DFT results

orthorhombic MnVC (101) (space group P21212) by r2SCAN -> workfunction 3.5 eV
Co3Ni4Cu (space group P4/mmm), (102) surface by r2SCAN -> workfunction 4.6 eV
orthorhombic CuRhTa (010) (space group Cmcm) by r2SCAN -> workfunction 4.6 eV
tetragonal Fe5Si3 (110) (space group P4/mmm) by r2SCAN -> workfunction 4.6 eV
Cr3Si-type Nb3Si (111) by r2SCAN -> workfunction 3.8 eV
rhombohedral K2GeSiB6 (11-20) (space group R3m) by r2SCAN -> workfunction 3.7 eV
ZrNb5C5 (space group C2/m), (010) surface by r2SCAN -> workfunction 3.6 eV
hexagonal Ru3Mo (10-13) (space group P63/mmc) by r2SCAN -> workfunction 4.4 eV
AlZr2N MAX phase (11-20) by r2SCAN -> workfunction 3.1 eV
tetragonal Al2GaNi4 (107) (space group I4/mmm), nonmagnetic calculation by r2SCAN -> workfunction 4.9 eV
orthorhombic Rh2Y3Sb3 (010) (space group Cmcm) by r2SCAN -> workfunction 3.1 eV
Ti5FeSb6 (space group P-3m1), (10-16) surface by r2SCAN -> workfunction 4.3 eV
Mn5FeIr3 (space group Cmcm), (010) surface by r2SCAN -> workfunction 4.4 eV
orthorhombic Th4NiN3 (131) (space group Cmcm), nonmagnetic calculation by r2SCAN -> workfunction 2.5 eV
orthorhombic FeMnB (170) (space group Cmcm) by r2SCAN -> workfunction 4.2 eV
Li2GaGe (space group P-3m1), (10-11) surface by PBEsol -> workfunction 3.1 eV
rhombohedral Pd15P2 (21-31) (space group R-3) by r2SCAN -> workfunction 4.9 eV
Fe2Pd3CuAl6 (space group P-3m1), (0001) surface by PBEsol -> workfunction 4.2 eV
monoclinic Pd2CoSr2Si (20-1) (space group C2/m) by r2SCAN -> workfunction 1.9 eV
Nb2V10Au3Hg (space group Pmmm), (201) surface by PBEsol -> workfunction 3.9 eV
tetragonal IrMn3 (112) (space group I4/mmm) by r2SCAN -> workfunction 4.7 eV
Pd2PtCuHg2 (space group P3m1), (11-20) surface by r2SCAN -> workfunction 4.8 eV
hexagonal Mo3VMgN6 (11-20) (space group P-6c2) by r2SCAN -> workfunction 3.8 eV
tetragonal ZnPd5CoS2 (116) (space group I-4m2) by r2SCAN -> workfunction 5.0 eV
hexagonal Ta2ZrN2 (20-21) (space group P63/mmc) by PBEsol -> workfunction 3.7 eV
hexagonal Ru3Cr (0001) (space group P63/mmc) by r2SCAN -> workfunction 4.6 eV
Fe3Al (space group Fm-3m), (110) surface by r2SCAN -> workfunction 4.8 eV
hexagonal GaPdMn (0001) (space group P63/mmc) by r2SCAN -> workfunction 3.7 eV
tetragonal SnZnRu3FeMoNb (201) (space group P4/nmm) by PBEsol -> workfunction 4.5 eV
breithauptite (NiSb), (21-30) surface, nonmagnetic calculation by r2SCAN -> workfunction 4.5 eV
tetragonal CuSrN (102) (space group P42/mmc) by r2SCAN -> workfunction 3.3 eV
CoSi (space group P21/c), (011) surface, no spin by r2SCAN -> workfunction 5.0 eV [expt.: CoSi (P213): work function 4.87 eV (polycrystal)]